Computed values

crystal & symmetry & functional & volume [Å³ per atom] \\
\hline
HgCoVTi & P4/nmm & r2SCAN & 15.3 \\